[ωB97X-D3(BJ)] pre-reaction complex of the gas-phase reaction MoCl₅ + SiH₃OSiOSiH₃ → Mo(SiCl(OSiH₃)₂)Cl₄, doublet; second reactant: a molecular model of a twofold Si, which is a silylene; surface modeled: silica: entropy at 298 K and 1 bar relative to the separated reactants = -201.3 J/(mol K), Mo-O distance (additional bond between the two reactants) = 2.13 Å, Mo-O Mayer bond order (additional bond between the two reactants) = 0.35, total Hirshfeld charge on the first reactant's atoms = 0.06 e, net spin population on the first reactant's atoms = 0.97